Simulation summary

We ran r2SCAN meta-GGA on a V_{S}× center (site 1 of 4) in pseudo-hollandite Cr₅TlS₈ (28-atom supercell, referenced to the pure elements) (remark: not the ground state) and found that its formation enthalpy is 3.21 eV. When a V_{N}× center (site 2 of 8) in In₂Zn₃Ge₃N₈ (space group Pm) (32-atom supercell, referenced to the pure elements) is calculated with DFT-LDA (remark: doubtful: it includes the strain energy of another functional's geometry), the formation enthalpy is 3.32 eV.